| compound | case | functional | remark | intrinsic coercive field for forward switching, from the steepest slope of the energy path [MV/cm] | intrinsic coercive field from max. dE/dP along the path, backward switching [MV/cm] |
|---|---|---|---|---|---|
| polar orthorhombic (Pca21) HfO2 with Al on 3.12% of the cation sites and Nb on 3.12% of the cation sites | stress-free, one quasi-random Hf30AlNbO64 cell, uniform polarization reversal with the polar and spacer layers swapping roles | r2SCAN+rVV10 | this method missed its lab check; real films switch at far lower fields | 12.8 | 12.7 |